{"formula": "Zr5Se8Te2", "sg": "P3m1", "case": "-1% biaxial strain in the (0001) plane", "xc": "rev-vdW-DF2", "volume [Å³/atom]": 25.7}
{"formula": "trigonal Nb3TiSi2Sn2", "sg": "#156", "xc": "DFT-r2SCAN", "bulk modulus [GPa]": 128}
{"formula": "Ti2CN", "sg": "C2/m", "xc": "GFN1-xTB (tight binding)", "volume [Å³/atom]": 9.5}
{"formula": "cubic NaSrCoH6 (sodium strontium cobalt hydride)", "sg": "#216", "xc": "RPA@r2SCAN", "formation energy [eV/atom]": -0.41}